{"compound": "cubic Ni₄Ca₃NaH₁₂", "space_group": "Im3̄m", "method": "DFT-r2SCAN", "formation energy [eV/atom]": -0.46}
{"compound": "rutile HfO₂", "method": "PBE0", "calculated band gap [eV]": 6.42, "experiment": "HfO2 (phase not stated): band gap 5.9 eV"}